- rhombohedral ordered MgTe0.25Se0.75 (R-3m, #166): r²SCAN net magnetization 0.00 μ_B/atom
- InMo3Re3Te6Se2 (R3): r²SCAN+rVV10 net magnetization 0.00 μ_B/atom
- MnRhTe4 (P21/m): r²SCAN atomic volume 25.6 Å3/atom
- MgTi2N (P-3m1): r²SCAN (remark: the magnetic order is undecided) net magnetization 0.05 μ_B/atom
- orthorhombic Ni12 Ta3 Ti1 (Fmm2, #42): r²SCAN mean energy for a set of vacant lattice sites 1.73 eV
- TaNbN2 (P-6m2): r²SCAN formation energy from the elements -1.34 eV atom⁻¹
- rhombohedral Ag1 O2 Y1 (R-3m, #166): HSE06 calculated Eg (direct) 3.78 eV, calculated energy gap including spin-orbit interaction 2.66 eV
- monoclinic aluminum antimonate (P2/c, #13): r²SCAN atomic volume 10.0 Å3/atom